At the r2SCAN level, AsGe2Ni8 [#12] shows a Ni 3d projected DOS at the Fermi level (states/eV per Ni atom) of 0.61, a Ge 4s projected DOS at the Fermi level (states/eV per Ge atom) of 0.051, a Ge 4p projected DOS at the Fermi level (states/eV per Ge atom) of 0.28, an As 4s projected DOS at the Fermi level (states/eV per As atom) of 0.051 and an As 4p projected DOS at the Fermi level (states/eV per As atom) of 0.30. According to r2SCAN, HfSZr [#156] has an elastic shear modulus of 60.5 GPa, a modulus of elasticity of 158 GPa, a ν of 0.30, a theoretical density of 8.43 g/cc, a bulk modulus (K) of 133 GPa and a universal anisotropy of 1.9. At the r²SCAN+U level, NaLa2NpO6 [P21/c] shows a valence band edge splitting ΔEv between spin channels of 1.47 eV and an energy of the other spin channel's band edge above the conduction band minimum of 0.52 eV. According to r2SCAN, β-F3Y has a conduction-band density-of-states effective mass of 6.4 m0, an effective conduction band density of states (300 K) of 4.1e+20 cm⁻³, a gap to the next-higher conduction band of 0.00 eV, an effective hole mass of 9.6 m0, a hole DOS mass mdh of 19 m0 and an effective density of states in the valence band at 300 K of 2.1e+21 cm⁻³. According to r²SCAN+U, MnPO4·H2O [C2/c] has a C11 of 157 GPa, a C12 of 83.9 GPa, a C13 of 44.3 GPa, a C22 of 126 GPa, a C23 of 33.7 GPa and a C33 of 97.0 GPa. According to r2SCAN, FeCo2CuN [P4/mmm] has a saturation magnetic polarisation Js of 1.30 T and a degree of spin polarisation at the Fermi energy of -60 %. According to r²SCAN+rVV10, TlSnS3 [P-1] has a formation enthalpy of -0.4 eV per atom. According to r²SCAN+U, FeInNpO6 [#102] has a formation enthalpy of -2.3 eV per atom. According to r2SCAN, InPd2RhSc4 [#166] has an intraband plasma frequency of 3.63 eV, a root-mean-square Fermi velocity of 4.53 ×10⁵ m/s, a ρ·λ of 18.4 ×10⁻¹⁶ Ω m², a minimum plasma energy ħω_p of 3.47 eV, a highest plasma frequency ωp in any direction of 3.71 eV and a ρλ product along the best axis of 17.8 ×10⁻¹⁶ Ω m². At the r²SCAN+rVV10 level, NbTe3 [#11] shows a V/N of 28 Å^3/atom. According to r2SCAN, InSn3Sr4 [#25] has a bulk elastic modulus of 35 GPa. At the r²SCAN+rVV10 level, AgBr4Li3 [#31] shows a mean Bader charge on lithium atoms of 0.90 e, a mean Bader charge on silver atoms of 0.48 e and a mean Bader charge on bromine atoms of -0.79 e.